Computed values

| Crystal | Case | Method | Remark | Minimum W–W bond length [Å] | Upper end of the W–W bond-length range [Å] | r(W_surf–N_ads) [Å] |
|---|---|---|---|---|---|---|
| adsorbate-free W (110) facet | surface W atom (bonded to 10 W, and to N of the adsorbate; level with the adsorbate-free surface's top heavy atom; one of 2 alike) beside the adsorbed product of the step N2H4 → NHNH2* + H* (N2H4 dissociates at a bond to H), 0.88 nm⁻² coverage | r2SCAN+rVV10 | the product may have lower forms | 2.68 | 3.20 | 2.13 |